Aniline adsorbed on 4H-SiC(0001) surface with one OH group bonded to each topmost Si (slab cell with a surface area of 0.98 nm²) was studied in transition-state theory on optB88-vdW//r²SCAN+rVV10 (remark: not checked against measurements; on the hexagonally stacked one of this polytype's two terraces), where its molecular desorption activation energy from the local Arrhenius slope at 250 °C equals 0.64 eV, its log10 of the rate coefficient for molecular desorption in s⁻¹ at 150 °C equals 9.4, its log10 of the rate coefficient for molecular desorption in s⁻¹ at 250 °C equals 10.9, its log10 of the rate coefficient for molecular desorption in s⁻¹ at 350 °C equals 11.8 and its log10 of the rate coefficient for molecular desorption in s⁻¹ at 450 °C equals 12.5.
3-hexyne adsorbed on Ru(0001) (clean surface) (slab cell with a surface area of 1.01 nm²) was studied in transition-state theory on rev-vdW-DF2//r²SCAN+rVV10 (remark: this method missed its lab check on desorption), where its molecular desorption activation energy from the local Arrhenius slope at 250 °C equals 3.20 eV, its log10 of the rate coefficient for molecular desorption in s⁻¹ at 150 °C equals -19.3, its log10 of the rate coefficient for molecular desorption in s⁻¹ at 250 °C equals -12.0, its log10 of the rate coefficient for molecular desorption in s⁻¹ at 350 °C equals -7.1 and its log10 of the rate coefficient for molecular desorption in s⁻¹ at 450 °C equals -3.5.